First-principles data

Calculations on orthorhombic tridymite (SiO2) (No. 20) ((001) plane strained biaxially by -2.4%) with DFT-PBE yield a d_max from Si to its first coordination shell of 1.627 Å and a strain perpendicular to the (001) plane of 0.173 %.
Calculations on WMo3S8 (Pmm2) (-1% biaxial strain in the (010) plane) with PBE+D3(BJ) yield a reciprocal of the direction-averaged inverse hole effective mass of 0.733 m_e, an E_strained − E_unstrained of 3.184 meV atom⁻¹ and an average in-plane normal stress (+ tensile, − compressive) of -2.882 GPa.
Calculations on SnZrS4 (No. 164) with PBE+D3(BJ) yield a ρ of 4.223 g/cm3, an avg. NN distance rNN of 2.569 Å, an a of 3.652 Å, a length of lattice vector c of 11.51 Å and a mean distance d_avg of the 6 nearest atoms from the Zr site of 2.561 Å.
With DFT-HSE06, we obtain for CrCuO2 (No. 12) a calculated bandgap energy of 3.11 eV. In experiments on CrCuO2 (R-3m), the band gap is 3.2 eV.
Calculations on Zn4S2SeTe (No. 156) (+3% [0001] uniaxial strain) with DFT-PBEsol yield a mean atomic volume of 22.4 Å3/atom.
With DFT-HSE06, we obtain for BaMnAsBi (No. 119) (lattice fixed to that of BaMnSbBi) a maximum site-projected spin moment of 4.319 μB.
Calculations on AlIn2AsSb2 (No. 44) ((001) plane strained biaxially by -4.5%) with DFT-PBE yield a d_max from As to its first coordination shell of 2.676 Å and a strain perpendicular to the (001) plane of 4.530 %.
With DFT-PBE, we obtain for ordered In0.2Ga0.8N (No. 160) a reciprocal of the direction-averaged inverse hole effective mass of 0.344 m_e.